Calculated properties

formula & symmetry & method & remark & maximum on-site magnetic moment [μB] & saturation magnetization [T] & ferromagnetic stabilization energy relative to the lowest competing magnetic order [meV per magnetic atom] \\
\hline
Gd$_{2}$RuO$_{5}$ & C2/m & r2SCAN+rVV10 & the magnetic order is undecided & 6.86 & 0.00 & -6 \\